Simulation summary

titanium atom replacing iridium at the Σ3 [1-10](111) symmetric tilt grain boundary in IrAl of CsCl type, one solute atom per 0.62 nm² by GGA-PBEsol (remark: not checked against measurements) => min E_seg vs. substitutional solute in bulk IrAl (E_seg < 0: segregation favored) -1.09 eV